Compound	Symmetry	System	Method	Remark	Result
rock-salt calcium selenide	Fm-3m, no. 225	Na(Ca)	r²SCAN+rVV10 with HSE06 band edges	further charges may be stable	number of unpaired electrons per defect of charge 0 1; number of unpaired electrons per defect of charge -1 0.00
tetragonal ZrMnRh2 intermetallic	P4/mmm, no. 123	(001)-oriented surface, top layer half a layer of ZrMn, then 2 Rh	r²SCAN	-	tensile surface stress τ averaged over in-plane directions 1.2 N/m
bixbyite yttria	-	Ge(Y)–V(Y) complex	r²SCAN	Ge_Y–v_Y(-4) may not be converged	pair binding energy for Ge(Y)′ + V(Y)′′′ → (Ge(Y)-V(Y))′′′′ (energy released on pairing) -0.44 eV
tetragonal copper magnesium gallium selenide CuMg2GaSe4	I-42m, no. 121	Cu(Mg), in the growth that favours it most	r²SCAN with HSE06 band edges	further charges may be stable	formation energy for E_F in the middle of the band gap 0.19 eV
Ba2Mn(PO4)2	P21/c	(001) surface, ending in O over Ba and PO2	r²SCAN+U	-	specific surface energy 0.56 J/m^2
monoclinic tin(IV) selenite	P21/c, no. 14	Cl(O), site 4e at 0.08 0.06 0.74	r²SCAN with HSE06 band edges	-	(0/+) donor level above the valence band 2.58 eV; donor ionization energy (0/+) 2.37 eV; acceptor ionization energy (−/0) 3.58 eV; (−/0) acceptor level below the conduction band 1.38 eV
tetragonal magnesium boron nitride	P4/mmm, no. 123	Li(Mg), site 2h at 0.5 0.5 0.26, in the growth that favours it most	r²SCAN with HSE06 band edges	further charges may be stable	formation energy for E_F in the middle of the band gap 0.52 eV
monoclinic Co(VO)2(PO4)2	P21/c, no. 14	(010)-oriented surface, top layer half a layer of O, then V, from the bulk band edges	r²SCAN+U	-	ionization potential (IP) 5.93 eV